V_Ga near the Al2SiO5/GaN(0001) interface, 4.1 Å into the GaN from interface 2, the N face, (000-1), of GaN against Al2SiO5, at a site bonded to 4 N | r2SCAN (remark: one site in one model; the defect moves or rebonds away from this site; not converged with the cell's size; the same calculation in HSE06 missed its lab check) | U_eff = E(q+1) + E(q−1) − 2E(q) at q = +2: -0.22 eV | U_eff = E(q+1) + E(q−1) − 2E(q) at q = +1: 0.29 eV
interstitial hydrogen near the interface between SiO2 and Si(001), 0.5 Å into the Si from interface 1, bonded to 1 O at charge +1, bonded to 1 Si at charge -1 | HSE06 (remark: one site in one model) | M_tot (spin) for charge state 0: 1 μ_B | d_min of the H atom (bond to Si, q = 0): 1.487 Å | atomic charge of H in the intrinsic atomic orbital basis, charge state 0: -0.08 e | largest Hirshfeld atomic magnetic moment, on Si, in charge state 0: 0.48 μ_B
N3Nb4 (space group I4/mmm), Pt in solid solution, rich limits set by the pure elements or spontaneous vacancies, ignoring other compounds | RPBE on r2SCAN geometries (remark: the same calculation in r2SCAN missed its lab check) | activation energy for Nb-vacancy-mediated diffusion at equilibrium under Nb-rich conditions, referenced to the most stable site: 4.28 eV | equilibrium activation energy for diffusion by the Nb vacancy mechanism, relative to its most stable site (N-rich limit): 2.91 eV
one Ne atom on free-standing pristine monolayer InSe, at the transition state for passing through | r2SCAN+rVV10 | separation from the middle plane of the host sheet: 2.14 Å | Bader charge on Ne: -0.11 e | shortest distance between the guest Ne and the In atoms of the sheet: 2.56 Å | shortest distance between the guest Ne and the Se atoms of the sheet: 2.61 Å | widening of the pore, nearest-In in-plane shift away from the guest, averaged: 0.16 Å | widening of the pore, nearest-Se in-plane shift away from the guest, averaged: 0.25 Å
HCOO adsorbed on (CH3)3CN-precovered Mo(321) with 3.0 (CH3)3CN per nm², 1.67 nm² cell | r2SCAN+rVV10//rev-vdW-DF2 (remark: the same calculation in rev-vdW-DF2 missed its lab check on clean surfaces; the layer rearranges into a higher form than its reference, and a lower one may exist; the layer has a lower arrangement that the search missed; the search may have missed a lower arrangement of the layer) | formation energy referenced to gas-phase H2O, CH4 and H2: -0.21 eV
α-cristobalite SiO2(101) with 4.9 single silanols per nm², reaction O-AlEt2* + OH → O-AlEt(OH)* + Et (ligand's substitution by a radical; following O-H* + AlEt3 → O-AlEt2* + C2H6; the grafted Al is bonded to one O and one OH of the surface), 1.63 nm² cell | r2SCAN+rVV10 (remark: not checked against measurements; the surface has already gained unpaired spins) | E_ads of the unreacted molecule (negative = bound): -2.79 eV
hexagonal gallium nitride, arsenic dopant on a nitrogen site complexed with a phosphorus dopant on a nitrogen site, charge +1, spin 1/2, about C1 symmetry, nucleus: Ga with 3 N at 1.92 to 1.93 Å and 1 As at 2.29 Å, 2.29 Å from the atom with the most spin, the higher in isotropic coupling's size of 2 such | DD-PBE0 on HSE06 geometries | e²qQ/h for ⁶⁹Ga: 13.5 MHz | N↑ − N↓ in the atom's Voronoi cell: 0.002 electrons
atomic I adsorbed on Al-terminated θ-CuAl2(001) precovered with 3.4 CH3CH(CH2)CH3 per nm², 1.46 nm² cell | rev-vdW-DF2 (remark: the surface itself rearranges) | net adsorbate charge (Bader partitioning of the electron density): -0.66 e | ΔΦ (after minus before adsorption): 0.22 eV | highest unscaled harmonic adsorbate frequency ω_max: 105 cm^-1
Zn diffusion along the coincidence interface of Cu(111) with N-terminated WC-type TaN(0001), matched at 4:3 surface cells, rotated by 30°, TaN strained by -0.6% and -0.6% | RPBE (remark: the same calculation in r2SCAN missed its lab check; an idealized interface) | Arrhenius activation energy for diffusion along [-101], including any point-defect formation term: 0.56 eV | Arrhenius activation energy for diffusion along [1-21], including any point-defect formation term: 0.56 eV | change in diffusion activation energy from bulk to boundary (direction of lowest activation energy): -1.08 eV | Q_gb,min − Q_bulk + E_seg: -1.14 eV
zinc-blende GeSi, gold dopant on a silicon site, an ordered alloy, net spin 2 μB at charge +1 and 1 μB at charge 0 | DD-r2SCAN (remark: the spin is unsure; a lower electronic state was found; such values missed their lab check) | relaxation energy in charge state +1, from the equilibrium geometry of charge state 0: 0.10 eV | S (q = +1, from the q = 0 geometry): 7.9 | effective phonon frequency ħΩ for charge state +1 in the +1/0 configuration coordinate diagram: 13 meV | relaxation energy in charge state 0, from the equilibrium geometry of charge state +1: 0.10 eV | S (q = 0, from the q = +1 geometry): 7.2 | effective phonon frequency ħΩ for charge state 0 in the +1/0 configuration coordinate diagram: 14 meV
amorphous indium gallium zinc oxide with an atomic ratio of In:Ga:Zn = 1:3:2, Ga atom (bonded to 5 O; to 4 O without the defect; 3.24 Å from the defect) at an O vacancy (charge 0; the missing O was bonded to 2 In, 1 Ga and 1 Zn; nearest metals In at 1.8 Å, Zn at 1.9 Å, In at 2.3 Å, Zn at 3.2 Å and Ga at 3.2 Å) | LAK on r2SCAN geometries (remark: such values missed their lab check; a learned potential made the glass; includes a lasting rearrangement of the glass) | C_Q (e²qQ/h) of ⁷¹Ga: 36.9 MHz
wurtzite ZnO (space group P63mc), interstitial Fe, charge +3, 5 unpaired electrons | HSE06 | d(Fe–O) to the closest O atom: 1.84 Å | spring constant for stretching between iron and the closest oxygen atom: 14.9 eV/Å² | interatomic distance r(Fe–O) to the 2nd through 3rd closest O atoms: 1.89 Å | Fe–O stretching force constant for the 2nd to 3rd nearest O atoms: 11.2 eV/Å² | interatomic distance r(Fe–O) to the 4th closest O atom: 1.95 Å | Fe–O stretching force constant for the 4th nearest O atom: 7.7 eV/Å²
Ge-site vacancy close to the SiO2/Si0.25Ge0.75(001) interface with relaxed Si0.25Ge0.75, 4.7 Å into the Si0.25Ge0.75 from interface 2, at a site bonded to 3 Ge + 1 Si | r2SCAN (remark: one site in one model; shallow levels aren't counted; includes a wider rearrangement of the stack; a broken-symmetry spin state) | stable charge state q at E_F = E_V (Si0.25Ge0.75): -1 e | favored charge state under n-type-limit conditions, E_F = E_C of Si0.25Ge0.75: -2 e
polar orthorhombic (Pca21) HfO2 with Y on 12.5% of the cation sites and compensating vacancies on 3.12% of the O sites, (001) film at +2% biaxial strain, one quasi-random Hf28Y4O62 cell, lowest unconstrained path found for polarization reversal in 32 formula units | r2SCAN+rVV10 | saddle-point volume per cation site: 34.87 Å3 | calculated energy band gap (at the transition state): 4.2 eV
TaN (space group P-62m), interstitial P, most stable site, P taken from PH3 with release of H2 | RPBE on rescaled r2SCAN geometries (remark: not checked against measurements; the small cell strains the interstitial, raising its energy) | E_sol (no ZPE): 4.64 eV | heat of solution with the ZPE correction calculated in r2SCAN: 4.51 eV
InAlP2 (space group P-4m2), vanadium (V, which isn't a vacancy) on Al's site, with the pure elements as reservoirs | rev-vdW-DF2 with HSE06 band edges (remark: not checked against measurements) | ΔH_f (E_F = E_VBM + E_g/2): 1.55 eV | stable charge state q at midgap E_F: 0.00 e
non-crystalline In-Zn oxide of metal composition In:Zn = 1:3, Zn atom (bonded to 4 O at 1.98 to 2.04 Å), defect-free, quenched sample 5 | r2SCAN with semicore states (remark: such values missed their lab check; a learned potential made the glass; the sign means little, as η is near 1) | C_Q(⁶⁷Zn): -15.9 MHz
a single Fe adatom at an A step (with a square microfacet) of Rh(111) | transition-state theory on RPBE with PBEsol's prefactor (remark: the same calculation in r2SCAN+rVV10 missed its lab check on barriers) | jump rate per path parallel to the step at its foot, 25 °C: 3600 s⁻¹ | jump rate per path parallel to the step at its foot, 100 °C: 260000 s⁻¹ | jump rate per path parallel to the step at its foot, 250 °C: 3.3e+07 s⁻¹ | jump rate per path parallel to the step at its foot, 400 °C: 4.8e+08 s⁻¹
zinc-blende ZnS (space group F-43m), Si on S's site, with the pure elements as reservoirs | rev-vdW-DF2 with HSE06 band edges (remark: not checked against measurements) | ΔH_f (E_F = E_VBM + E_g/2): 4.57 eV | stable charge state q at midgap E_F: 0.00 e
fluorinated (-111) surface of monoclinic ZrO2 with 18.0 F atoms per nm², reaction Zr(acac)3* + F* → Zr vacancy + ZrF(acac)3(g) at a top Zr atom (originally bonded to 6 F; already out on the surface, 6.4 Å from its lattice site), in a rebuilt form of the surface, 1.33 nm² cell | RPBE//r2SCAN+rVV10 (remark: not checked against measurements; crowded by its periodic images; the surface has many rebuilt forms, and lower ones may exist; the surface is metastable, as it has a lower form) | desorption energy (E_des) of the etch product: 0.23 eV
amorphous In-Ga-Zn oxide (In:Ga:Zn = 2:1:2), O atom (of a hydroxyl; neighbours Ga at 1.96 Å (which has 5 O), In at 2.26 Å (6 O), In at 2.26 Å (6 O); H at 1.004 Å; 1.0 Å from the defect) at interstitial H (charge +1; as a hydroxyl; nearest metals Ga at 2.5 Å, Ga at 2.5 Å, Zn at 2.6 Å, In at 2.7 Å and In at 2.7 Å) | r2SCAN (remark: such values missed their lab check; a learned potential made the glass; includes a lasting rearrangement of the glass) | ¹⁷O QCC (C_Q): -3.69 MHz | η (EFG): 0.55
the reaction Co(acac)3* → Co(CH3C(O)CHC(CH2)O)(acac)2* + H* on Si-terminated CoSi2(111) precovered with 2.0 acac per nm², 1.49 nm² cell, acac: acetylacetonate | RPBE//rev-vdW-DF2 | transition-state energy relative to the gas-phase reactant: 2.56 eV
NiSi (nickel monosilicide) (space group Pnma), iridium dopant on a nickel site, rich limits set by the pure elements or spontaneous vacancies, ignoring other compounds | RPBE on r2SCAN geometries (remark: not checked against measurements) | Ir impurity formation energy in the Ni-rich limit, referenced to bulk Ir: -0.50 eV | Ir impurity formation energy in the Si-rich limit, referenced to bulk Ir: -1.43 eV
fourth transition state in the aqueous cleavage of the Si-O bond of SiF-O at a corner of the prism Si6O9, on the edge between its two triangles, whose other corners bear H (a cluster model of SiO2) by acid hydrolysis with H3O⁺, 3 further explicit waters, etchant at 1 mol/L, associative path; at this point: Si-O breaks | B3LYP-D4/C-PCM (remark: a structure keeps a stray imaginary mode) | Si–O(leaving group) distance: 2.385 Å | magnitude of the imaginary vibrational frequency: 52 cm^-1